Computed values

Formula, Theory, Remark, Breaking Ni-N bond distance at the TS [Å], "abs(ν_imag) at the TS, rigid slab [cm^-1]", net atomic Bader charges summed over the adsorbate in the transition state [e], ZPE(TS) − ZPE(reactant state) [eV]
ligand-loss step on Al/Ni-terminated NiAl(110) (Ni(CH3N(CH2)CH2CH2N(CH3)CH3)Cl2* → NiCl2* + CH3N(CH2)CH2CH2N(CH3)CH3*), rev-vdW-DF2, "the barrier may be far too high, as the path may not begin at the reactant's lowest pose", 3.24, 48, -1.98, -0.03